compound, case, functional, remark, result
"Mo in place of Si at the MoSi2(110) (tetragonal) / TaN(0001) (WC-type, Ta-terminated) coincidence interface", "one antisite atom per 0.71 nm², matched at 4:9 surface cells, rotated by 0.1°, TaN strained by 2.8% and 2.5%", RPBE, "the same calculation in r2SCAN missed its lab check; an idealized interface, with no sites tried inside the TaN; the conductor would break within itself first", negative of the Rice–Wang embrittling potency for an antisite atom on the TaN fracture surface 0.89 eV
Ni substituting for Si at the coincidence interface of Si-terminated NiSi2(111) with N-terminated TiN(111), "one antisite atom per 0.88 nm², matched at 7:12 surface cells, rotated by 10.9°, TiN strained by -2.8% and -2.8%", RPBE, "the same calculation in r2SCAN missed its lab check; an idealized interface, with no sites tried inside the TiN; the conductor would break within itself first; the fracture surfaces are metastable", negative of the Rice–Wang embrittling potency for an antisite atom on the NiSi2 fracture surface -0.64 eV